AgCu₂PSe₄ (I4̄2m)
functional: DFT (r2SCAN)
shear modulus G: 20 GPa
elastic modulus: 54 GPa

FeNiSb4 (P21/c)
functional: DFT (r2SCAN)
shear modulus G: 53 GPa
elastic modulus: 132 GPa

Ba₃P₄ (Fdd2)
functional: DFT (r2SCAN)
shear modulus G: 21 GPa
elastic modulus: 53 GPa

In₂Rb₃Sb₃ (Cmcm)
functional: r2SCAN+rVV10
shear modulus G: 13 GPa
elastic modulus: 32 GPa

AgCu₃Se₃ (R3̄)
functional: DFT (r2SCAN)
shear modulus G: 11 GPa
elastic modulus: 31 GPa

Pt₄S₃Se (P4̄m2)
functional: DFT (r2SCAN)
shear modulus G: 32 GPa
elastic modulus: 90 GPa

H₃NiSr (Pm3̄m)
functional: DFT (r2SCAN)
shear modulus G: 51 GPa
elastic modulus: 129 GPa

NiPdSn2 (P-3m1)
functional: DFT (r2SCAN)
shear modulus G: 44 GPa
elastic modulus: 117 GPa

AgMg2GaTe4 (I-4)
functional: r2SCAN+rVV10
shear modulus G: 15 GPa
elastic modulus: 40 GPa

STi₂Zr (Cmcm)
functional: DFT (PBEsol)
shear modulus G: 86 GPa
elastic modulus: 216 GPa

KNa2BO3 (Pmmn)
functional: DFT (r2SCAN)
shear modulus G: 20 GPa
elastic modulus: 53 GPa

Ge₃Ti₃V₂ (P6₃/mcm)
functional: DFT (r2SCAN)
shear modulus G: 90 GPa
elastic modulus: 224 GPa